Compound; System; Theory; Remark; Quadrupole coupling C_Q of ¹⁷O [MHz]
a-InGaZnO4 (cooling rate 270 K/ps); "O atom (bonded to 2 In and 1 Zn; 2.42 Å from the defect) at an O vacancy (charge +2; the missing O was bonded to 3 In; nearest metals In at 2.3 Å, In at 2.5 Å, In at 2.7 Å, In at 3.2 Å and Ga at 3.5 Å)"; HSE06 on r²SCAN geometries; "such values missed their lab check; a learned potential made the glass"; 6.67